With LAK with a full core hole on r2SCAN geometries, we obtain for an O atom (neighbours Ga at 1.84 Å (which has 4 O), Ga at 1.87 Å (4 O), Ga at 1.88 Å (4 O); 2.55 Å from the defect) at an O vacancy (charge 0; the missing O was bonded to 3 Ga; nearest metals Ga at 1.4 Å, Ga at 1.7 Å, Ga at 2.4 Å, Ga at 3.5 Å and In at 3.6 Å) in amorphous In-Ga-Zn oxide (In:Ga:Zn = 1:4:1) (1 eV broadening, energy scale calibrated to ZnO's measured peak) (remark: not checked against measurements; a learned potential made the glass) a peak cross-section of the O K-edge absorption (the only peak) of 1.21 Mb.
Calculations on the mean spectrum of 8 random O atoms in indium zinc oxide (amorphous, 1 In per 1 Zn) (melt-quench model no. 6, without defects, 1 eV smearing, energy calibration from the experimental ZnO peak position) with r2SCAN with half a core hole (remark: not checked against measurements; a learned potential made the glass) yield a peak cross-section of the O K-edge absorption (the only peak) of 1.03 Mb.
With r2SCAN with half a core hole, we obtain for an O atom (neighbours Ga at 1.86 Å (which has 4 O), Ga at 2.02 Å (5 O), In at 2.24 Å (6 O), In at 2.37 Å (5 O); 3.37 Å from the defect) at an O vacancy (charge 0; the missing O was bonded to 2 Ga and 1 Zn; nearest metals Zn at 1.5 Å, Ga at 1.5 Å, Ga at 2.6 Å, In at 3.3 Å and In at 3.8 Å) in reduced-density amorphous InGaZnO4 (ρ = 5.24 g cm⁻³) (spectrum broadened by 1 eV, photon energies calibrated using the experimental ZnO peak) (remark: not checked against measurements; a learned potential made the glass; includes a lasting rearrangement of the glass) a peak cross-section of the O K-edge absorption (1st of 3 peaks) of 0.90 Mb, a peak cross-section of the O K-edge absorption (2nd of 3 peaks) of 0.95 Mb and a peak cross-section of the O K-edge absorption (3rd of 3 peaks) of 1.07 Mb.
Calculations on an O atom (neighbours Ga at 1.86 Å (which has 4 O), Zn at 1.99 Å (4 O), Zn at 2.00 Å (4 O), Zn at 2.09 Å (4 O)) in gallium zinc oxide (amorphous, 2 Ga per 1 Zn) (melt-quench model no. 1, without defects, 1 eV smearing, energy calibration from the experimental ZnO peak position) with r2SCAN with half a core hole (remark: not checked against measurements; a learned potential made the glass) yield a peak cross-section of the O K-edge absorption (1st of 3 peaks) of 1.25 Mb, a peak cross-section of the O K-edge absorption (2nd of 3 peaks) of 1.24 Mb and a peak cross-section of the O K-edge absorption (3rd of 3 peaks) of 0.46 Mb.